crystal & space group & case & method & remark & formation enthalpy [eV atom⁻¹] & experiment \\
\hline
Zr3TiSe8 & Pmm2 & - & MACE-MPA-0 (machine-learned potential) & doubtful: it relaxed to a cell whose proportions differ from the given one's by over 8% & -1.2 & - \\
Hg4 S1 Se2 Te1 & Amm2, orthorhombic & - & SCAN & doubtful: it includes the strain energy of another functional's geometry & -0.2 & - \\
In2Ga3As5 & C2 & - & PBE+D3 & - & -0.3 & - \\
Hf2 O6 Pb1 Sr1 & P-6m2, hexagonal & - & PBEsol & - & -2.6 & - \\
ZrCu2Ag & Fm-3m & - & PBEsol & - & -0.1 & - \\
S1 Se1 Sn1 & P2/m, monoclinic & - & optB88-vdW & - & -0.4 & - \\
Ga1 In1 Se3 & P6_3/mmc, hexagonal & - & r2SCAN & - & -0.5 & - \\
Co2 Mo1 Nb1 & Cmmm, orthorhombic & - & PET-OMat-S (machine-learned potential) & - & 0.0 & - \\
CsCl-type FeSi & - & - & PBE & doubtful: it includes the strain energy of another functional's geometry & -0.4 & FeSi (P213): formation enthalpy = -76.9 kJ/mol (298 K) \\
Bi1 C2 V1 & R3m, rhombohedral & - & LDA & - & 1.0 & - \\
Ag1 I4 In1 & P-3m1, trigonal & - & MACE-MPA-0 (machine-learned potential) & doubtful: it includes the strain energy of another functional's geometry & -0.4 & - \\
B2 FeRh & Pm-3m, cubic & - & PBE & - & 0.0 & - \\
In1 N3 Sc1 Y1 & Cm, monoclinic & - & LDA & doubtful: it includes the strain energy of another functional's geometry & -1.5 & - \\
As1 Bi2 Cl1 Lu2 & P3m1, trigonal & - & PBE+D3(BJ) & - & -0.6 & - \\
Co1 Cu2 & I4/mmm, tetragonal & - & PBE & doubtful: it includes the strain energy of another functional's geometry & 0.1 & - \\
Ge1 Hf1 Nb2 O8 & Pmm2, orthorhombic & - & rVV10 & - & -2.6 & - \\
Al1 Fe8 Zr3 & R3m, rhombohedral & - & PBE & - & -0.3 & - \\
Pb4 S5 Sb2 Te2 & R-3m, rhombohedral & - & LDA & doubtful: it includes the strain energy of another functional's geometry & -0.4 & - \\
Al3 B2 N6 Y1 & P3m1, trigonal & - & PET-MAD-S 1.6 (machine-learned potential) & doubtful: it relaxed to a cell whose proportions differ from the given one's by over 8% & -0.6 & - \\
Mo1 Re3 & P-6m2, hexagonal & - & MACE-MPA-0 (machine-learned potential) & - & 0.1 & - \\
Al1 N2 Sc1 & R-3m, rhombohedral & - & MACE-MPA-0+D3(BJ) (machine-learned potential) & - & -1.7 & - \\
C1 In2 O1 & P3m1, trigonal & - & PBE & - & -0.1 & - \\
Al1 As1 B1 N1 & Cm, monoclinic & - & r2SCAN & doubtful: it includes the strain energy of another functional's geometry & -0.4 & - \\
Ba2SiN2Cl2 & C2/m & - & r2SCAN+rVV10 & - & -1.7 & - \\
Ge3 N4 & I-43d, cubic & - & PET-MAD-S 1.6 (machine-learned potential) & - & -0.1 & Ge3 N4 (phase not stated): formation enthalpy = -68.2 kJ/mol, or -0.101 eV/atom (298 K) \\
P2 Si1 Zn1 & R3m, rhombohedral & - & PET-OMat-S (machine-learned potential) & - & -0.2 & P2 Si1 Zn1 (I-42d): formation enthalpy = -123.9 kJ/mol \\
WReS2Se2 & P3m1 & - & r2SCAN+rVV10 & doubtful: it includes the strain energy of another functional's geometry & -0.5 & - \\
Ga1 S1 & F-43m, cubic & - & r2SCAN+D3(BJ)-ATM & - & -0.2 & Ga1 S1 (P63/mmc): formation enthalpy = -46.4 kcal/mol (298 K, combustion calorimetry) \\
Co6 Mo1 W1 & P4/mmm, tetragonal & - & RPBE & doubtful: it includes the strain energy of another functional's geometry & 0.0 & - \\
ZrSn2S6 & - & sheet & PBE & - & -0.7 & - \\
Cd2HfZrO6 & P4/mmm & - & SevenNet-0 (machine-learned potential) & - & -2.2 & - \\
C6 Mo1 Ta2 V3 & P3m1, trigonal & - & r2SCAN & - & -0.5 & - \\